| Compound | Space group | Case | Functional | Remark | Specific surface energy [J/m²] |
|---|---|---|---|---|---|
| CoCu8(100) surface | I4/mmm | film thickness 11.3 Å | LDA | doubtful: it includes the strain energy of another functional's geometry | 2.53 |
| La4YIn5 | P4/mmm | (110) surface, 8.1 Å film | r2SCAN | doubtful: the cell's symmetry or starting geometry may have kept it from a lower structure | 0.89 |